First-principles data

compound  system  theory  remark  ¹¹¹Cd principal hyperfine coupling of smallest magnitude [MHz]  ¹¹¹Cd principal hyperfine coupling of intermediate magnitude [MHz]  largest-magnitude principal value of the ¹¹¹Cd hyperfine tensor [MHz]
gallium mononitride  Cd(Ga)-Mg(Ga) pair, charge 0, spin 1, about Cs symmetry, nucleus: Cd with 4 N at 2.12 to 2.21 Å, part of the defect, 2.21 Å from the atom with the most spin  hybrid DFT (HSE06)  the isotropic part lacks core polarization  419  459  506